First-principles data

planar-constrained hexagonal h-AlN with 8.33% of the cations replaced by Ca and 8.33% by Hf, wz (0001) in-plane lattice, ε∥ = +1%, 1 SQS, Al₄₀Ca₄Hf₄N₄₈ by PBEsol (remark: the same calculation in HSE06 missed its lab check) → calculated bandgap energy (counting any defect levels) 1.7 eV
planar-constrained hexagonal h-ZnO with 8.33% of the cations replaced by Cd, wz (0001) in-plane lattice, ε∥ = -3%, 1 SQS, Zn₄₄Cd₄O₄₈ by r2SCAN+rVV10 (remark: the same calculation in HSE06 missed its lab check) → calculated bandgap energy (counting any defect levels) 1.0 eV
tetragonal (P42/nmc) HfO₂:Mg with Mg at a cation-site fraction of 6.25% and compensating V_O at an O-site fraction of 3.12%, epitaxially strained to the (111) plane of the polar phase at -2% biaxial strain, in its own lowest-energy orientation, single Hf₃₀Mg₂O₆₂ SQS by r2SCAN (remark: not checked against measurements; the tetragonal cell is distorted, and is tetragonal only on average) → calculated bandgap energy (counting any defect levels) 4.9 eV
HfO₂ in the polar orthorhombic Pca2₁ phase with Y on 6.25% of the cation sublattice, layered by filling adjacent cation planes ⊥ b in turn, and charge-compensating vacancies on 1.56% of O sites, relaxed lattice, Hf₃₀Y₂O₆₃ simulation cell by r2SCAN (remark: not checked against measurements) → calculated bandgap energy (counting any defect levels) 4.0 eV
Er-substituted polar orthorhombic HfO₂ with Er on 6.25% of cation sites and 1.56% of the O sites vacant to compensate it, (001) film, +2% biaxial strain, one Hf₃₀Er₂O₆₃ SQS, lowest-barrier unconstrained switching path found, 32 f.u. by HSE06 on r2SCAN+rVV10 geometries (remark: the saddle is unconfirmed; 4f levels left out) → calculated bandgap energy (at the transition state) 5.2 eV
rock salt GaN with Dy on 4.17% of the cation sites, stress-free, one quasi-random Ga46Dy2N48 cell by HSE06 on r2SCAN+rVV10 geometries (remark: this method missed its lab check; 4f levels left out) → calculated bandgap energy (counting any defect levels) 1.8 eV
a parallel bilayer of H-WTe2 on ZrS2 in AbC AbA stacking, sites lettered from the bottom, anions in capitals, strained to a common lattice by rev-vdW-DF2 with spin-orbit coupling (remark: not checked against measurements; rough, as the gap is nearly or fully closed; a negative gap means that bands overlap) → calculated bandgap energy -0.2 eV
Gd-substituted polar orthorhombic HfO₂ with Gd on 12.5% of cation sites and 3.12% of the O sites vacant to compensate it, Hf₂₈Gd₄O₆₂ SQS (one configuration), (111) film strained biaxially by 0%, collective polarization reversal, anions crossing the cation planes, Pbcm-mediated by HSE06 on r2SCAN+rVV10 geometries (remark: 4f levels left out) → calculated bandgap energy (at the transition state) 4.9 eV
polar orthorhombic (Pca21) Hf0.75Zr0.25O2 with Ge on 3.12% of the cation sites, stress-free, one quasi-random Hf23Zr8GeO64 cell by HSE06 on r2SCAN+rVV10 geometries (remark: not checked against measurements) → calculated bandgap energy (counting any defect levels) 5.6 eV
CuInP₂S₆-type CuGaP₂Se₆ monolayer, P↑, relaxed from a polar initial configuration by r2SCAN+rVV10 (remark: not checked against measurements; another form is lower than the polar one) → calculated bandgap energy 1.2 eV
tetragonal HfO₂:Al,V (P42/nmc, 3.12% Al and 3.12% V relative to all cations), no applied stress, one SQS realization with cell contents Hf₃₀AlVO₆₄ by LDA (remark: not checked against measurements; the tetragonal cell is distorted, and is tetragonal only on average) → calculated bandgap energy (counting any defect levels) 2.2 eV
stack of two identically oriented GeI₂ monolayers arranged as AbC AbC, site order: bottom to top, uppercase = anion by r2SCAN+rVV10 (remark: not checked against measurements) → calculated bandgap energy 2.3 eV
polar Pca2₁ HfO₂ with cation-site fractions of 6.25% Y and 6.25% P, zero external stress, single Hf₂₈Y₂P₂O₆₄ SQS cell, concerted ferroelectric switching via tetragonal geometry by HSE06 on r2SCAN+rVV10 geometries (remark: the tetragonal structure is distorted) → calculated bandgap energy (at the transition state) 5.6 eV
polar Pca2₁ HfO₂ with cation-site fractions of 6.25% Al and 6.25% Ta, epitaxially strained to the (001) plane of the polar phase at -2% biaxial strain, in its own lowest-energy orientation, single Hf₂₈Al₂Ta₂O₆₄ SQS by HSE06 on r2SCAN+rVV10 geometries (remark: not checked against measurements) → calculated bandgap energy (counting any defect levels) 5.4 eV
non-polar orthorhombic (Pbcn) HfO2 with Mg on 3.12% of the cation sites and Nb on 6.25% of the cation sites, stress-free, one quasi-random Hf29Nb2MgO64 cell by PBEsol (remark: not checked against measurements) → calculated bandgap energy (counting any defect levels) 3.6 eV
PtSSe/ZrS₂ heterobilayer (top/bottom) in AbC/AcB stacking, upper layer S-Pt-Se bottom to top, site order bottom to top, uppercase = anion, coherently strained layers by optB86b-vdW (remark: not checked against measurements) → calculated bandgap energy 0.7 eV